compound, case, theory, remark, mean initial-state O 1s binding-energy shift (relative to the same atoms without the defect) [eV]
low-density amorphous InGaZnO₄ (5.24 g/cm³), "10 O atoms (those within 4 Å of the defect) at an O vacancy (charge 0; the missing O was bonded to 2 In, 1 Ga and 1 Zn; nearest metals Ga at 1.6 Å, Zn at 1.7 Å, In at 2.5 Å, In at 3.2 Å and Ga at 3.8 Å)", DFT-r2SCAN, not checked against measurements; a learned potential made the glass, -0.16